Nb3 Pt5 Ta1 in Imm2, No. 44
functional: vdW-DF-cx
DOS near E$_F$ (about ±0.4 eV): 0.915 states/eV per atom

nickel monosilicide in Pmmn, No. 59
functional: DFT (LDA)
DOS near E$_F$ (about ±0.4 eV): 0.285 states/eV per atom

Zr6AlAs2 in P-62m, (10-10) surface, 19.0 Å film
functional: HISS
theoretical electronic band gap: 0.0 eV

S1 Se7 Ta1 W3 in Cm, No. 8, neutral selenium vacancy (site 3 of 7), simulation box of 24 atoms
functional: EV93
DOS near E$_F$ (about ±0.4 eV): 0.140 states/eV per atom

Al1 Pd2 Pt1 in I4/mcm, No. 140
functional: DFT-PBEsol
DOS near E$_F$ (about ±0.4 eV): 0.587 states/eV per atom

FeAsTe in P21/c, (010) surface, 6.0 Å film
functional: DFT-PBEsol
ionisation energy: 4.9 eV

mercuric sulfide in P4$_2$/mnm, No. 136, (001) facet, 12.5 Å thick film
functional: DFT-HSE06
theoretical electronic band gap: 1.3 eV
experimental value: bulk HgS (P3121): band gap = 2.1 eV (red form)

S1 Se3 W2 in Pmm2, No. 25, antimony incorporated on the selenium sublattice (site 1 of 3), on 1 of 12 sublattice sites
functional: r2SCAN+D3(BJ)
net μ$_{spin}$ per cell: 0.938 Bohr magnetons
maximum local spin moment: 0.130 Bohr magnetons

Hf3 Mg5 in P4/mmm, No. 123, (110) facet, 4.4 Å thick film
functional: WC
workfunction: 3.1 eV

Bi2 La3 Te1 in P$\bar{3}$m1, No. 164
functional: r2SCAN+SOC
DOS near E$_F$ (about ±0.4 eV): 0.410 states/eV per atom

Si2GeSn in Pmm2, As substituting for Sn (next to 2 Ge and 2 Sn), 1 in 8
functional: r2SCAN+SOC
remark: doubtful: it includes the strain energy of another functional's geometry
energy of substitution: 0.0 eV

Au1 Ba1 Cu1 in P$\bar{6}$m2, No. 187, silver incorporated on the gold sublattice, on 1 of 8 sublattice sites
functional: DFT-r2SCAN
energy of substitution: 1.0 eV